Calculated properties

Mn2CoSn in Imm2, (112) surface by r2SCAN → r2SCAN molecular adsorption energy of NH3 -0.64 eV